| Compound | Space group | System | Method | Shortest Ar–Sn bond length, q = +2 [Å] | Shortest Ar–O bond length, q = 0 [Å] |
|---|---|---|---|---|---|
| rutile tin dioxide | P4<sub>2</sub>/mnm, no. 136 | Ar<sub>i</sub> defect | DFT (r2SCAN) | 2.46 | 2.37 |